{"formula": "Ge", "case": "S(Ge)–Sn(Ge), net spin 1 μB at charge +1 and 0 μB at charge 0", "xc": "DD-r²SCAN", "remark": "it has rearranged away from the named sites; one vibration describes it poorly; from an extrapolated curve; such values missed their lab check", "S (q = +1, from the q = 0 geometry)": 42}
{"formula": "cubic BN", "sg": "F-43m", "case": "B(i) center, net spin 0 μB at charge +3 and 1 μB at charge +2", "xc": "HSE06", "remark": "one charge is never the lowest (negative U); one vibration describes it poorly; such values missed their lab check", "S (q = +3, from the q = +2 geometry)": 22, "effective phonon energy ħΩ in charge state +3, along the +3/+2 configuration coordinate [meV]": 98, "effective phonon energy ħΩ in charge state +2, along the +3/+2 configuration coordinate [meV]": 76, "PL FWHM (0 K, hole capture, initial charge +2) [eV]": 0.58}
{"formula": "AlN", "case": "P(N) center, net spin 0 μB at charge +4 and 1 μB at charge +3", "xc": "HSE06", "remark": "it has rearranged away from the named sites; the same atoms are lower as another defect; a lower electronic state was found; an unsure charge correction; one vibration describes it poorly; such values missed their lab check", "S (q = +4, from the q = +3 geometry)": 25, "effective phonon energy ħΩ in charge state +4, along the +4/+3 configuration coordinate [meV]": 49, "S (q = +3, from the q = +4 geometry)": 67, "effective phonon energy ħΩ in charge state +3, along the +4/+3 configuration coordinate [meV]": 37, "PL band width W(0 K) for electron capture by the +4 state [eV]": 0.54}
{"formula": "α-quartz SiO2", "case": "P(Si)–Sn(Si), net spin 0 μB at charge +1 and 1 μB at charge 0", "xc": "DD-r²SCAN", "remark": "one vibration describes it poorly; such values missed their lab check", "S (q = +1, from the q = 0 geometry)": 100, "effective phonon energy ħΩ in charge state +1, along the +1/0 configuration coordinate [meV]": 20, "S (q = 0, from the q = +1 geometry)": 69, "effective phonon energy ħΩ in charge state 0, along the +1/0 configuration coordinate [meV]": 26, "PL FWHM (0 K, hole capture, initial charge 0) [eV]": 0.64}
{"formula": "HfZrO4", "sg": "Pc", "case": "N(i) center, net spin 0 μB at charge +3 and 1 μB at charge +2, in a metastable form at charge +2", "xc": "DD-r²SCAN", "remark": "one vibration describes it poorly; such values missed their lab check", "S (q = +3, from the q = +2 geometry)": 35, "effective phonon energy ħΩ in charge state +3, along the +3/+2 configuration coordinate [meV]": 54, "S (q = +2, from the q = +3 geometry)": 100, "effective phonon energy ħΩ in charge state +2, along the +3/+2 configuration coordinate [meV]": 39}
{"formula": "β-Ga2O3", "sg": "C2/m", "case": "C(O)–Va(O), on the O site with 4 Ga neighbours at a mean 2.01 Å and the O site with 3 Ga neighbours at a mean 1.87 Å, net spin 0 μB at charge +2 and 1 μB at charge +1, in a metastable form at charge +1", "xc": "DD-r²SCAN", "remark": "one charge is never the lowest (negative U); one vibration describes it poorly; from an extrapolated curve; such values missed their lab check", "S (q = +1, from the q = +2 geometry)": 66}
{"formula": "ZnSe", "case": "H(i) center, net spin 0 μB at charge +1 and 1 μB at charge 0", "xc": "DD-r²SCAN", "remark": "a lower electronic state was found; one charge is never the lowest (negative U); one vibration describes it poorly; from an extrapolated curve; such values missed their lab check", "S (q = 0, from the q = +1 geometry)": 64}
{"formula": "wurtzite GaN", "sg": "P63mc", "case": "vacancy of Ga next to interstitial F, net spin 0 μB at charge -2 and 1 μB at charge -3", "xc": "HSE06", "remark": "a lower electronic state was found; one charge is never the lowest (negative U); one vibration describes it poorly; from an extrapolated curve; such values missed their lab check", "S (q = -3, from the q = -2 geometry)": 120}